DFT results

formula  symmetry  case  method  strain energy [meV/atom]  mean in-plane stress σ∥ (positive = tensile) [GPa]
MgCdO2  R-3m  +2% (0001) biaxial strain, out-of-plane dimension fixed  MS2  8.816  6.320